transition-state theory on rev-vdW-DF2//r2SCAN+rVV10 gives bis(tert-butylimido)bis(dimethylamido)molybdenum adsorbed on a full inhibitor layer of trimethoxy(propyl)silane (bound by Si(nPr)(OMe)3 + H* → SiC5H13O2* + CH4O; 2.8 per nm²) on amorphous SiO2 surface bearing 4.1 OH groups per nm² (A = 1.45 nm² per cell) (remark: not checked against measurements; one patch of a glass that a learned potential made; the slab has a lower form; with estimated vibrations) a lg(k_des/s⁻¹), molecular desorption, T = 150 °C of 12.8.